Compound  System  Method  Remark  Result
a-HfO2 with an OH site density of 6.7 sites/nm²  reaction O-[C2H6ClSi]* + HfCl4 → O-HfCl3* + [C2H6ClSi]Cl at a full inhibitor layer of dichlorodimethylsilane (bound by SiMe2Cl2 + H* → SiC2H6Cl* + HCl; 3.3 per nm²), less one molecule per cell,, 1.19 nm² cell  ωB97M-V//r2SCAN+rVV10  not checked against measurements; an unconfirmed saddle; one patch of a glass that a learned potential made  transition-state energy relative to the separated reactants 0.56 eV; activation energy Ea referenced to the adsorbed state 1.96 eV
bare W(110)  reaction MoO2Br2 → MoO2Br* + Br* at a full inhibitor layer of bis(dimethylamino)dimethylsilane (bound by SiMe2(NMe2)2 → SiC4H12N* + C2H6N*; 1.3 per nm²), 1.48 nm² cell  r2SCAN+rVV10  not checked against measurements; a lower path may exist; from a constrained structure, not a true saddle; the inhibitors move aside, over an unknown barrier; the top may be a constrained point on the way into the layer  transition-state energy relative to the separated reactants -0.69 eV; shift of the transition-state energy by the inhibitor, inhibited less uninhibited surface, each at its best site 4.87 eV
model native oxide of Mo: a-MoO3, 4.1 OH nm⁻²  reaction Ru(EtCp)2 → C14H17Ru* + H* (by C-H scission, and then H2O leaves to the gas; Ru(EtCp)2 = bis(ethylcyclopentadienyl)ruthenium) at a full inhibitor layer of butanethiol (bound by BuSH + OH* → C4H9S* + H2O; 4.1 per nm²), less one molecule per cell,, 1.46 nm² cell  rev-vdW-DF2//r2SCAN+rVV10  not checked against measurements; one patch of a glass that a learned potential made  transition-state energy relative to the separated reactants 1.06 eV; activation energy Ea referenced to the adsorbed state 1.95 eV; shift of the transition-state energy by the inhibitor, inhibited less uninhibited surface, each at its best site 0.80 eV; reaction energy from the separated reactants to the adsorbed products 0.13 eV; reaction energy including product desorption, relative to the separated reactants 1.61 eV
clean Pt(111) surface  reaction Hf(NMe2)4 → C8H23HfN4* + H* (by C-H scission; Hf(NMe2)4 = tetrakis(dimethylamido)hafnium) at a full inhibitor layer of butylphosphonic acid (bound by BuPO3H2 → PC4H10O3* + ½ H2; 4.8 per nm²), less one molecule per cell,, 1.67 nm² cell  rev-vdW-DF2//r2SCAN+rVV10  not checked against measurements; the reference layer relaxed to a lower form  transition-state energy relative to the separated reactants 1.20 eV; activation energy Ea referenced to the adsorbed state 2.39 eV; shift of the transition-state energy by the inhibitor, inhibited less uninhibited surface, each at its best site 3.96 eV